α-LiAlO2 in R-3m by r²SCAN+D3(BJ) -> hole mass (harmonic mean over directions) 1.729 m_e
C₆Si₅Sn in Cm, -1% (001) biaxial strain by GFN1-xTB (tight binding) -> hole mass (harmonic mean over directions) 0.775 m_e, energy relative to the unstrained cell 3.365 meV/atom, mean in-plane stress, positive in tension -4.759 GPa
MnO₄Sr₂ in I4/mmm, +2% strain applied along the [110] axis by r2SCAN -> hole mass (harmonic mean over directions) 2.377 m_e, largest spin moment on one atom 2.745 μB, energy relative to the unstrained cell 3.410 meV/atom, uniaxial stress, positive in tension 4.479 GPa [measured: unstrained MnO4Sr2 (K2NiF4 type, I4/mmm): ordered moment 2.42 μB (for Mn, along c, neutron diffraction)]
O₆Sr₂TeZn in C2/m by PBE (remark: doubtful) -> hole mass (harmonic mean over directions) 1.865 m_e